DFT results

According to GFN1-xTB (tight binding), monoclinic SnTi<sub>2</sub>ZrS<sub>8</sub> in P2/m, No. 10 (remark: doubtful: it relaxed to a cell whose proportions differ from the given one's by over 8%) has an atomic volume of 18 Å³/atom.